Relaxed structures from a DFT study of a Si vacancy near the interface of SiO2 on 4H-SiC(1-100)

They can include metastable forms and reference structures, such as a clean host or a free molecule. Learned potentials proposed many of the starting structures, and made any amorphous part.

A periodic cell (C160H8O138Si223), relaxed in HSE06:
529
Lattice="12.3112 10.0772 0 -12.3112 10.0772 0 -0.1149 0.7693 25.09" pbc="T T T"
Si -4.684 5.168 0.192
Si 4.532 5.281 0.186
C -4.544 7.074 0.205
C 7.771 7.074 0.209
C -7.699 7.196 0.165
C 1.494 7.187 0.247
C 4.614 7.196 0.162
H -9.268 10.034 0.194
H 3.042 10.034 0.182
Si -4.683 15.246 0.202
Si 4.529 15.36 0.185
Si 1.484 5.297 0.328
Si 1.482 15.374 0.332
C 1.495 17.264 0.255
Si -1.56 5.147 0.367
C -1.566 7.04 0.375
Si -1.562 15.225 0.377
C -1.564 17.117 0.382
Si 3.033 2.789 1.14
C -3.157 4.544 1.14
Si -9.248 7.766 1.143
Si -6.141 7.774 1.065
Si 3.062 7.767 1.135
Si 6.172 7.774 1.063
Si 6.101 12.772 1.15
Si 3.03 12.868 1.134
C -6.233 14.658 1.066
C 6.078 14.658 1.06
Si -3.121 2.7 1.242
Si -0.009 2.651 1.177
C -0.007 4.538 1.186
C 3.039 4.682 1.196
Si -3.095 7.76 1.208
Si -0.029 7.764 1.19
Si 9.219 7.759 1.213
C -9.261 9.634 1.217
C -0.075 9.642 1.208
C 3.048 9.635 1.206
C -6.139 9.658 1.18
C -3.118 9.656 1.199
C 6.174 9.658 1.174
C 9.199 9.656 1.2
Si -0.015 12.73 1.175
Si -6.211 12.772 1.159
Si -3.125 12.777 1.25
C -3.159 14.622 1.152
C -0.008 14.617 1.193
C 3.038 14.76 1.198
Si -0.025 17.84 1.2
C -0.069 19.718 1.215
C 1.537 2.09 2.049
Si -7.713 10.284 2.041
Si 1.503 10.277 2.049
Si 4.598 10.285 2.029
C -7.756 12.183 2.024
C 1.533 12.17 2.04
C 4.555 12.184 2.012
C -1.562 2.083 2.086
Si -10.804 10.275 2.061
Si -4.644 10.271 2.109
Si -1.587 10.267 2.11
Si 7.671 10.271 2.103
Si 10.73 10.266 2.113
C -4.677 12.167 2.09
C -1.567 12.162 2.089
C 7.638 12.167 2.079
Si -6.198 5.223 2.882
Si -3.131 5.216 2.923
Si 6.112 5.222 2.886
C -6.16 7.121 2.863
C -0.027 7.105 2.946
C 3.056 7.144 2.922
C 6.153 7.121 2.86
Si -3.132 15.293 2.935
C 3.059 17.221 2.931
Si -0.028 5.204 2.954
Si 3.048 5.257 2.957
C -3.105 7.112 2.957
Si -0.026 15.283 2.963
Si 3.048 15.334 2.96
C -3.099 17.189 2.962
C -0.02 17.183 2.958
Si -1.565 2.707 3.844
Si 1.521 2.711 3.831
C -4.666 4.599 3.808
C -1.584 4.595 3.82
C 1.512 4.6 3.844
C 4.588 4.607 3.814
Si -4.647 7.741 3.821
Si -1.565 7.736 3.841
Si 7.668 7.74 3.818
Si -7.703 7.759 3.794
Si 1.511 7.753 3.82
Si 4.606 7.759 3.783
C -10.803 9.641 3.839
C -7.711 9.647 3.821
C 1.501 9.641 3.824
C 4.598 9.647 3.807
Si -7.736 12.794 3.814
Si -4.661 12.789 3.849
Si -1.57 12.786 3.848
Si 1.515 12.791 3.822
Si 4.574 12.794 3.802
Si 7.655 12.788 3.836
C -4.671 14.677 3.822
C -1.582 14.673 3.828
C 4.589 14.684 3.813
Si -1.559 17.813 3.849
Si 1.519 17.83 3.838
C -4.643 9.63 3.862
C -1.576 9.625 3.863
C 7.673 9.628 3.856
C 10.742 9.625 3.867
C 1.514 14.681 3.853
Si -0.025 0.188 4.734
C -0.025 2.085 4.718
Si -9.255 10.269 4.716
Si -6.185 10.274 4.726
Si -3.108 10.264 4.745
Si -0.03 10.268 4.723
Si 3.049 10.27 4.695
Si 6.127 10.27 4.709
Si 9.207 10.263 4.741
C -9.258 12.164 4.721
C -6.199 12.168 4.715
C -3.112 12.162 4.732
C -0.027 12.165 4.714
C 3.047 12.165 4.7
C 6.114 12.163 4.693
C 9.203 12.16 4.722
Si -4.655 5.232 5.59
Si -1.58 5.229 5.596
Si 1.498 5.232 5.61
Si 4.584 5.237 5.587
C -7.711 7.132 5.581
C -4.648 7.125 5.596
C -1.572 7.12 5.61
C 1.503 7.126 5.597
C 4.596 7.132 5.568
C 7.669 7.123 5.593
Si -4.661 15.31 5.606
Si -1.576 15.307 5.605
Si 1.508 15.311 5.627
Si 4.59 15.312 5.59
C -1.562 17.197 5.62
C 1.518 17.207 5.621
Si -0.033 2.71 6.487
C -3.111 4.599 6.482
C -0.05 4.599 6.49
C 3.045 4.603 6.483
Si -3.11 7.749 6.494
Si -0.037 7.747 6.494
Si -9.245 7.755 6.495
Si -6.18 7.757 6.482
Si 3.048 7.753 6.461
Si 6.133 7.751 6.465
C -9.252 9.647 6.499
C -6.182 9.648 6.498
C -3.103 9.638 6.513
C -0.033 9.635 6.493
C 3.044 9.639 6.468
C 6.132 9.636 6.477
C 9.215 9.634 6.509
Si -9.261 12.794 6.493
Si -6.188 12.798 6.485
Si -3.106 12.788 6.506
Si -0.036 12.79 6.484
Si 3.044 12.788 6.471
Si 6.125 12.784 6.46
Si 9.209 12.785 6.494
C -6.211 14.683 6.494
C -3.109 14.677 6.487
C -0.044 14.68 6.504
C 3.055 14.68 6.501
C 6.119 14.673 6.469
Si -3.103 17.824 6.495
Si -0.028 17.824 6.512
C -0.025 19.712 6.508
Si 4.587 10.257 7.345
C 4.588 12.154 7.323
C -1.56 2.088 7.396
C 1.5 2.085 7.363
Si -10.799 10.27 7.385
Si -7.714 10.29 7.385
Si -4.642 10.275 7.386
Si -1.56 10.27 7.394
Si 1.504 10.27 7.363
Si 7.671 10.262 7.371
Si 10.753 10.267 7.401
C -7.709 12.199 7.386
C -4.653 12.167 7.377
C -1.559 12.169 7.396
C 1.497 12.163 7.351
C 7.663 12.156 7.351
C -6.169 7.125 8.25
C 3.035 7.129 8.232
C 6.142 7.129 8.23
Si 6.121 15.306 8.237
Si -3.112 5.23 8.261
Si -0.065 5.228 8.269
Si 3.019 5.246 8.252
C -3.111 7.127 8.269
C -0.049 7.12 8.274
Si -6.218 15.327 8.268
Si -3.107 15.312 8.265
Si -0.053 15.307 8.289
Si 3.057 15.308 8.287
C -3.102 17.2 8.27
C -0.035 17.2 8.297
C 3.07 17.208 8.281
Si 1.492 2.704 9.127
C -4.66 4.589 9.095
C 1.474 4.593 9.122
Si 4.598 7.711 9.103
Si 7.667 7.74 9.145
Si 1.5 7.752 9.128
C -7.695 9.649 9.148
C 1.496 9.635 9.137
C 4.589 9.598 9.107
C 7.679 9.624 9.142
Si -4.645 12.8 9.147
Si 1.489 12.778 9.119
Si 4.596 12.778 9.073
Si 7.662 12.776 9.119
C -4.664 14.678 9.081
C 1.489 14.67 9.149
Si -1.56 2.71 9.182
C -1.593 4.601 9.201
Si -1.585 7.746 9.176
Si -7.68 7.752 9.155
Si -4.644 7.761 9.158
C -10.8 9.639 9.165
C -1.552 9.635 9.168
C 10.76 9.635 9.179
C -4.639 9.656 9.161
Si -1.554 12.79 9.183
Si -7.701 12.852 9.157
C -1.592 14.682 9.216
C 4.61 14.669 9.167
Si -1.582 17.823 9.189
Si 1.518 17.828 9.162
C 4.535 4.705 9.259
C -9.249 12.139 9.918
C 3.054 12.121 9.896
C 6.107 12.125 9.949
Si -9.24 10.247 10.02
Si 3.058 10.226 9.983
Si 6.119 10.235 9.983
Si -6.172 10.324 10.043
Si -3.086 10.267 10.043
Si 9.214 10.264 10.043
C 9.196 12.146 10.013
C -3.102 12.15 10.015
C -0.009 2.099 10.101
Si -0.021 10.27 10.073
C -0.008 12.174 10.099
C -6.174 12.255 10.089
Si -0.019 20.35 10.086
C 4.301 5.367 10.649
Si -4.663 5.224 10.842
C 4.582 6.911 10.828
Si -4.685 15.291 10.821
Si 1.489 5.25 10.871
C -7.643 7.113 10.934
C -4.632 7.126 10.932
C 1.499 7.13 10.9
C 7.664 7.104 10.926
Si 1.479 15.313 10.916
C 1.521 17.207 10.938
Si -1.593 5.245 11.005
C -1.6 7.134 10.976
Si -1.618 15.32 11.026
Si 4.649 15.292 10.977
C -1.607 17.218 10.996
C 3.197 4.709 11.556
Si 3.042 12.765 11.595
Si -9.204 12.853 11.582
Si 3.103 7.684 11.704
C 3.081 9.552 11.748
C 6.106 9.597 11.735
Si 6.068 12.733 11.697
C 3.033 14.656 11.732
C -3.192 4.545 11.779
Si 6.124 7.688 11.809
Si -6.133 7.798 11.834
Si -0.035 7.754 11.788
C -9.216 9.586 11.801
C -6.16 9.674 11.778
C -3.063 9.658 11.824
C 9.216 9.677 11.831
Si -3.065 12.72 11.786
Si 9.209 12.742 11.784
C -3.233 14.597 11.795
C 6.209 14.608 11.847
Si -0.031 17.839 11.813
Si 3.117 17.781 11.78
Si 0.003 2.759 11.909
C -0.031 4.646 11.892
Si -3.127 7.792 11.86
C -0.011 9.614 11.865
Si 0.004 12.818 11.916
Si -6.133 12.887 11.931
C -0.052 14.717 11.925
Si -3.15 17.877 11.865
C -0.008 19.71 11.886
C 1.664 2.115 12.628
Si 4.585 10.25 12.624
Si 7.624 10.279 12.648
C 1.629 12.109 12.637
C 4.519 12.146 12.571
C -7.765 12.22 12.612
C 7.597 12.158 12.619
C -1.563 2.084 12.7
Si 1.581 10.199 12.664
Si -10.719 10.259 12.676
Si -7.695 10.317 12.655
Si -4.622 10.27 12.667
C -4.582 12.101 12.715
C -1.542 12.143 12.704
Si -1.531 10.272 12.781
Si 10.763 10.289 12.783
O -3.615 4.901 13.139
O -3.668 14.944 13.144
O 3.339 6.99 13.184
O 3.283 16.99 13.223
Si 3.097 5.39 13.32
O -0.064 7.095 13.288
O -0.078 17.169 13.309
O 6.366 7.408 13.441
Si 2.987 15.4 13.436
O -5.917 7.473 13.455
O -3.327 7.52 13.488
Si 7.152 14.489 13.51
O -3.356 17.598 13.486
Si 0.131 5.5 13.567
Si 0.079 15.574 13.611
H -1.638 2.471 13.724
H -1.632 12.529 13.727
Si -5.051 14.185 13.673
O 2.13 2.549 13.941
O 2.131 12.58 13.92
O 7.3 12.873 13.856
O 1.651 5.246 14.019
H 4.608 9.803 14.03
H -7.67 9.878 14.065
O -4.614 12.64 14.077
Si 3.769 12.838 14.104
Si -8.549 12.893 14.129
O 4.04 4.439 14.242
O -4.671 9.67 14.181
O 1.748 9.684 14.19
O 7.566 9.659 14.155
O -10.576 9.762 14.214
O 1.563 15.313 14.179
Si 7.631 8.033 14.31
Si -4.635 8.05 14.326
O 3.999 14.463 14.304
O -1.469 9.815 14.354
O 10.813 9.836 14.357
O -5.674 5.084 14.849
O -0.824 5.068 14.793
O -0.919 15.155 14.808
O -5.614 15.006 14.918
O -8.098 12.219 15.497
O 4.206 12.152 15.471
Si 1.781 8.978 15.639
Si 1.768 19.096 15.647
O 2.8 7.71 15.732
O 2.798 17.836 15.729
O -4.633 7.784 15.921
O 7.662 7.785 15.911
O 0.255 8.519 15.946
Si -1.108 9.404 15.883
O 0.244 18.615 15.934
Si -1.123 19.494 15.88
O -1.264 3.086 16.439
Si -0.948 4.671 16.354
O -7.237 6.405 16.438
O 5.095 6.377 16.403
Si -0.965 14.741 16.371
Si -6.189 15.196 16.413
Si 6.105 15.229 16.369
O -1.277 13.156 16.453
O -2.339 8.666 16.592
O -2.351 18.749 16.583
O -10.023 10.103 16.744
O 2.315 10.079 16.713
Si -8.322 7.527 16.818
Si 4.009 7.492 16.804
O -0.785 10.681 16.797
O 11.515 10.689 16.8
Si 4.207 12.896 16.909
O -2.188 5.424 17.045
Si -8.116 12.921 16.952
O 5.484 13.857 16.955
O 2.952 3.861 17.112
O -7.684 9.023 17.088
O 4.647 8.99 17.059
O -6.829 13.859 17.055
O 2.959 13.901 17.107
O 0.459 14.985 17.14
O -2.181 15.501 17.094
O 0.453 4.926 17.159
O -4.891 5.265 17.249
Si -3.785 8.334 17.229
Si 8.514 8.337 17.219
O -4.894 15.357 17.31
Si -0.604 2.029 17.469
Si -0.608 12.096 17.474
O 0.942 2.419 17.723
Si -8.722 10.139 17.717
Si 3.619 10.119 17.685
O 0.939 12.483 17.727
Si 1.538 13.983 17.847
Si 1.532 3.921 17.858
O -8.139 11.636 17.936
O 4.21 11.614 17.904
Si -3.505 5.513 17.984
O -4.517 9.614 17.959
O 7.787 9.62 17.952
Si -3.499 15.604 18.025
O 3.298 7.069 18.202
O 3.261 17.178 18.205
O -3.608 7.12 18.323
O -3.605 17.217 18.33
O -1.271 2.143 18.927
O -1.276 12.209 18.932
O -3.424 4.349 19.127
O -9.124 9.584 19.184
O 3.211 9.566 19.152
O -3.413 14.44 19.166
O 1.81 4.322 19.393
O 1.809 14.401 19.381
Si -8.976 8.007 19.549
Si 3.349 7.993 19.535
Si -4.293 10.195 19.495
Si 8.014 10.194 19.489
O -2.724 9.783 19.635
O 9.582 9.784 19.635
O -4.421 11.857 19.779
O 7.884 11.856 19.77
O -7.5 7.766 20.147
O 4.816 7.755 20.154
Si -3.755 13.321 20.322
Si 8.551 13.323 20.3
O 2.084 7.607 20.435
O -0.611 8.164 20.358
O -0.612 18.245 20.363
Si -1.037 2.166 20.53
O -5.307 9.312 20.46
O 7.004 9.308 20.456
Si -1.032 12.237 20.533
O 2.083 17.684 20.459
Si -1.638 9.375 20.754
Si -1.642 19.455 20.755
Si 1.203 4.339 20.889
Si 1.203 14.418 20.878
O 0.185 3.092 21.024
O -0.777 10.722 21.05
O 11.525 10.727 21.047
O 0.191 13.167 21.016
O -2.417 2.793 21.085
O 0.403 5.745 21.069
Si 0.624 7.352 21.067
Si -6.211 8.071 21.067
Si 6.106 8.065 21.07
O -2.41 12.861 21.1
O 0.396 15.82 21.062
Si 0.617 17.427 21.075
O -5.388 6.683 21.255
O 6.933 6.678 21.259
O -4.527 14.258 21.442
O 7.781 14.268 21.417
O 2.428 4.14 21.965
O -2.627 8.973 21.957
O 9.684 8.971 21.961
O 2.426 14.227 21.958
Si -4.516 5.648 22.164
Si -4.511 15.722 22.175
O -3.08 6.429 22.356
O -3.074 16.503 22.365
O -6.833 8.363 22.524
O 5.485 8.359 22.526
O 0.648 7.909 22.57
O 0.639 17.978 22.581
Si -2.938 7.89 23.078
O -9.374 8.983 23.14
O 2.94 8.991 23.138
Si -2.934 17.966 23.084
Si 2.742 4.509 23.51
Si 2.737 14.592 23.505
Si -7.835 8.939 23.626
Si 4.48 8.94 23.623
O -4.995 5.466 23.718
Si 1.411 8.802 23.656
O -11.547 10.303 23.706
O 0.759 10.307 23.703
O -4.993 15.545 23.727
Si 1.408 18.873 23.662
O 4.091 5.419 23.77
O -7.339 10.5 23.761
O 4.979 10.499 23.754
O 4.086 15.503 23.768
O 1.46 5.423 23.923
O -4.309 8.24 23.922
O 8.007 8.238 23.927
O 10.499 10.949 23.919
O -4.664 10.983 23.886
O -1.822 10.952 23.917
O 7.655 10.981 23.883
O 1.454 15.502 23.925
H -1.625 5.501 24.046
O -1.665 8.111 24.06
H -1.63 15.576 24.057
O -1.661 18.189 24.067
Si -0.325 1.039 24.589
O 2.86 3.267 24.586
Si -0.332 11.119 24.584
Si -6.138 11.2 24.579
Si 6.18 11.199 24.573
Si -3.243 11.29 24.627
Si 9.076 11.287 24.625
O 2.857 13.348 24.579
O -0.086 2.654 24.791
O -0.096 12.735 24.787
O -6.351 12.806 24.772
O 5.965 12.806 24.763
O -3.234 12.909 24.84
O 9.087 12.907 24.834
